compound & space group & system & functional & remark & result & measured \\
\hline
ZrSnSe2Te2 & P3m1 & on the lattice of ZrTiSe2Te2 & r2SCAN+rVV10 & - & mean distance to the nearest neighbour 2.748 Å; mean distance from the Sn site to its 6 nearest neighbours 2.787 Å & - \\
Al4InP3Se3 & Pmm2 & - & PBEsol & - & transverse speed of sound in a polycrystal 2.714 km/s; elastic Debye temperature 315.2 K & - \\
Sn$_2$CuAuPd & P3m1 & - & PET-MAD-S 1.6 (machine-learned potential) & without LO-TO splitting & highest zone-center phonon 195 cm⁻¹ & - \\
PbTiO3 & Pm-3m & on the lattice of PbWO3 & vdW-DF3-opt1 & without LO-TO splitting & highest zone-center phonon 443 cm⁻¹ & unstrained PbTiO3 (tetragonal, P4mm): highest zone-centre phonon 794 cm⁻¹ (single crystal, A1(LO3) mode, Raman) \\
Ga$_4$PAs$_2$Sb & I-4 & - & PBEsol0 & - & theoretical band gap 1.7 eV & - \\
InAl3P3As & Pm & on the lattice of GaAl3P3As & HSE06 & - & theoretical band gap 2.0 eV & - \\
RuNbHfN$_3$ & P312 & - & PET-OMat-S (machine-learned potential) & - & elastic constant C44 78.50 GPa; Poisson's ratio (Hill average) 0.360; longitudinal speed of sound in a polycrystal 5.996 km/s; transverse speed of sound in a polycrystal 2.802 km/s; elastic Debye temperature 422.1 K & - \\
Sr$_2$CN$_2$ClBr & Cm & - & HSE06 & - & formation energy -1.6 eV per atom & - \\
AlInCaGe$_2$ & P3m1 & on the lattice of SrInAlGe2 & r2SCAN & - & lowest optical phonon at the zone centre (negative if imaginary) 59.93 cm⁻¹ & - \\
AuYP & P-6m2 & - & PBEsol & - & theoretical band gap 0.0 eV & - \\
Y2AgF8 & C2/m & - & optB88-vdW & - & density of states within about 0.4 eV of the Fermi level 0.233 states/eV per atom & - \\
Al$_2$In$_2$NSb$_3$ & P-4m2 & - & HSE06 & - & elastic Debye temperature 269.4 K & - \\
W$_2$SeS$_2$Te & Cm & +0.5% uniaxial strain along [001] & r2SCAN+rVV10 & - & longest distance from W to its first shell of neighbours 2.712 Å; mean transverse strain -0.119 % & - \\
Mo2SSeTe2 & P3m1 & - & rVV10 & without LO-TO splitting & highest zone-center phonon 389 cm⁻¹ & - \\
Ga2Al2BP5 & R3m & - & PBEsol & without LO-TO splitting & highest zone-center phonon 704 cm⁻¹ & - \\
MgTiIrAl & F-43m & - & r2SCAN & - & theoretical band gap 1.1 eV & - \\
ZnCN2 & I-42d & -1.5% uniaxial strain along [110], other dimensions held & PET-OMAD-S+D3(BJ) (machine-learned potential) & - & energy relative to the unstrained cell 0.799 meV/atom; uniaxial stress, positive in tension -1.333 GPa & - \\
potassium hydrosulfide & R3m & - & TPSS & - & theoretical band gap 3.6 eV & - \\
Ni$_2$Ag$_4$Ti$_2$B & I4/mmm & - & SevenNet-l3i5 (machine-learned potential) & - & formation energy 0.2 eV per atom & - \\
Ga$_3$CdBa & F222 & - & r2SCAN & - & density of states within about 0.4 eV of the Fermi level 0.344 states/eV per atom; highest zone-centre vibration of the computed cell 196.8 cm⁻¹ & - \\
Cs4Cu4Te3Se & Cm & -3% uniaxial strain along [100] & r2SCAN & - & longest distance from Se to its first shell of neighbours 2.270 Å; mean transverse strain 0.908 % & - \\
AgNaS & P6$_3$/mmc & - & PBEsol+D3(BJ) & doubtful: it relaxed to a cell whose proportions differ from the given one's by over 8% & volume 18 Å³ per atom & - \\
Al$_6$CuTi & Fm-3m & - & LDA (VWN) & - & density of states within about 0.2 eV of the Fermi level 0.414 states/eV per atom & - \\
Nb3AlC & Pm-3m & - & HSE06 & - & theoretical band gap 0.0 eV & - \\
Nb6BiSb & Pm-3 & - & PBEsol+DMFT & - & largest lasting moment of a d shell in the paramagnet 0.024 μB; largest instantaneous moment of a d shell 1.740 μB; mass enhancement of the quasiparticles 1.113 & - \\
Mg$_2$Cd$_3$STe$_4$ & Imm2 & - & PET-OMAD-S (machine-learned potential) & - & volume 32 Å³ per atom & - \\
AuSc$_2$Mg & Fm-3m & - & r2SCAN-L & - & theoretical band gap 0.0 eV & - \\
NbLu$_2$PO$_8$ & P-42m & - & HSE06 & - & formation energy -3.1 eV per atom & - \\
Al$_3$Pt$_4$La & R-3m & - & r2SCAN & - & volume 18 Å³ per atom & - \\
W$_2$V$_5$Ti & I4/mmm & - & PBEsol & - & lowest optical phonon at the zone centre (negative if imaginary) 138.5 cm⁻¹; resistivity from phonons at 300 K (in the basal plane) 20.49 μΩ cm; resistivity from phonons at 300 K (along c) 20.02 μΩ cm; electron-phonon coupling constant λ 0.915; electrons' mean free path at 300 K 2.587 nm & - \\
Li$_2$Cs$_2$SSe & P4mm & - & PBEsol & - & hole mass (harmonic mean over directions) 1.052 m_e; shear modulus (Hill average) 14.21 GPa; Young's modulus (Hill average) 34.95 GPa; elastic constant C11 43.93 GPa; elastic constant C12 10.84 GPa & - \\
LuCuGa & P63/mmc & - & vdW-DF-cx & doubtful: it includes the strain energy of another functional's geometry & formation energy -0.5 eV per atom & - \\